Crystal	Symmetry	System	Theory	Remark	Surface energy σ [J/m²]
Mn2AgAl3	P4/mmm	(101) surface, 10.7 Å film	LDA	doubtful: it includes the strain energy of another functional's geometry	2.05